Simulation summary

According to r²SCAN+rVV10, a top La atom (originally bonded to 8 Cl) carrying 2 I (the surface has 2 Cl fewer) on LaCl3(10-10) (1.96 nm² cell) has an atoms-in-molecules (AIM) Bader charge of La of 2.07 e, a Q_Bader(ligands, total) of -1.23 e, a displacement of the La atom away from the surface of 0.03 Å, a shortest La-surface bond distance, d_min of 2.91 Å and a no. of La-surface bonds left of 6.